Computed values

Compound & Space group & System & observed & Functional & Result \\
\hline
ZnCd4S3Se2 & R3m & ε_biax = +2.4% in the (0001) plane & - & DFT (PBEsol) & CBM effective mass 0.08 m_e \\
C14 Cr2Ta & - & at 20 gigapascals & - & DFT (r2SCAN) & lowest optical-branch frequency at the BZ center (negative for an imaginary mode) 92.87 cm^-1 \\
VMo2WS8 & Imm2 & -3.6% equibiaxial strain in (010), other strain components zero & - & r2SCAN+D3(BJ) & electronic DOS in a window of about ±0.4 eV centered on the Fermi energy 0.236 states/eV per atom; strain energy per atom 44.58 meV/atom; mean in-plane stress σ_∥ (positive = tensile) -12.02 GPa \\
corundum-type In2O3 & R-3c & -1% biaxial strain in the (0001) plane & unstrained In2O3 (cubic, Ia-3): band gap 2.8 eV & DFT (r2SCAN) & calculated smallest valence-to-conduction band gap at the same k-point 1.635 eV \\
cubic Na3SbSe4 & - & +2% equibiaxial strain in (001), other strain components zero & - & MACE-MPA-0 (machine-learned potential) & lowest optical-branch frequency at the BZ center (negative for an imaginary mode) 36.96 cm^-1 \\
Ru2RhAgAl4 & R-3m & - & - & DFT (LDA) & electronic DOS in a window of about ±0.2 eV centered on the Fermi energy 0.365 states/eV per atom \\
CdK4P2 & R-3m & +3% axial strain in the [0001] direction & - & DFT (LDA) & strain energy per atom 3.783 meV/atom; stress along the uniaxial loading direction (positive for tension) 1.251 GPa \\
SnSe & - & 2D sheet, lattice fixed to that of GeSe & - & DFT (PBE) & CBM depth below vacuum 3.32 eV \\